Simulation summary

With ensemble Monte Carlo (on r²SCAN's valleys corrected by HSE06), we obtain for GaAl2N3 in Cmc21 (bands: hse06, direction: fastest, kelvin: 300, field: 300, length: 50) an electron v_avg from x = 0 to 50 nm under an applied field of 300 kV/cm of 2.51 10⁷ cm/s and a MC-simulated electron mobility μn along the applied field of 1100 cm² V⁻¹ s⁻¹.
Calculations on monoclinic Sc₆CN₂ in C2/m with r2SCAN meta-GGA yield a ratio of the second-largest to the largest principal plasma energy of 0.83, a solar absorptance of a flat surface of 56 %, a luminous transmittance in daylight (10 nm film) of 50 %, a quasi-static Q_LSPR (−ε1/ε2) at 800 nm of 0.217, a R at 800 nm of 55 % and a reflectivity difference ΔR between polarisations at λ = 800 nm of 18 points.
Calculations on Hf2Ti2N3 in C2/m with r2SCAN meta-GGA yield a theoretical density of 9.79 g/cm³, a decomposition energy (negative if stable) of 0 meV atom⁻¹, a cohesive energy Ec of 6.98 eV atom⁻¹ and a DOS(EF) of 0.42 per eV per atom.
With a photodiode's simulation (drift-diffusion, with HSE06's gap and AMSET on r²SCAN's bands), we obtain for monoclinic CsInS₂ in C2/c (remark: for evenly absorbed light, since the calculation absorbs none) a photodiode cut-off frequency of 0.74 GHz and a saturation current density J_sat of 244.4 A/cm².
With r2SCAN meta-GGA, we obtain for the (110) surface of Ba3Nb5O15 in P4/mbm a γ_surf of 1.02 J/m².
With r2SCAN meta-GGA, we obtain for tetragonal ZrZnGa₂ in P4/mmm an E_f of -0.53 eV atom⁻¹.
With r2SCAN meta-GGA, we obtain for monoclinic Ca₄MnO₅ in C2/m a cell volume per atom of 13.2 Å^3/atom.
With r2SCAN meta-GGA, we obtain for orthorhombic Ti₄BN₃ in Cmcm (spin-orbit: if heavy) a logarithmic average phonon frequency ω_log in r2SCAN, including any spin-orbit correction of 32.0 meV, an intrinsic London penetration depth from r²SCAN, with any correction for spin-orbit coupling of 54 nm, a clean-limit coherence length (r2SCAN, with any SOC correction) of 42 nm, a superconducting gap variation across the Fermi surface (r2SCAN, SOC-corrected where applicable) of 68 %, a product λ⟨ω²⟩ of EPC constant and mean square phonon frequency in r2SCAN, with any SOC correction of 1132 meV² and a pair-breaking current density in the absence of defects of 80.71 MA/cm².
With r2SCAN meta-GGA, we obtain for hexagonal Nb₃C in P6₃22 an E_f of -0.32 eV atom⁻¹.
Calculations on monoclinic Ag₂Au₈In in C2/m with r2SCAN meta-GGA yield a shear modulus μ of 22 GPa and a modulus of elasticity in tension of 62 GPa.
Calculations on tetragonal MgHgZn₂S₄ in I-4 with r²SCANh yield a calculated smallest valence-to-conduction band separation at the same k-point of 2.60 eV, a calculated SOC-corrected band gap of 2.58 eV, a theoretical density of 4.62 g/cm³ and a decomposition energy (negative if stable) of 22 meV atom⁻¹.
With r2SCAN meta-GGA, we obtain for Na4MgSi2Se6 in C2 a cell volume per atom of 23.6 Å^3/atom.